{"formula": "CaZrO3 crystallized as a defect pyrochlore", "case": "fully relaxed", "xc": "r2SCAN+rVV10", "remark": "not checked against measurements; the defect-pyrochlore cell is probably only metastable; the defect-pyrochlore cell's phonons weren't tested", "energy relative to perovskite [meV per formula unit]": 1850.1}
{"formula": "hexagonal SrCeO3 with 4H stacking", "case": "fully relaxed", "xc": "r2SCAN+rVV10", "remark": "not checked against measurements; the 4H hexagonal cell is probably only metastable; the 4H hexagonal cell's phonons weren't tested", "energy relative to perovskite [meV per formula unit]": 611.6}
{"formula": "PbSnO3 in the ilmenite (FeTiO3-type) structure", "case": "fully relaxed", "xc": "r2SCAN+rVV10", "remark": "not checked against measurements; the ilmenite-type cell's phonons weren't tested", "energy relative to perovskite [meV per formula unit]": -38.4}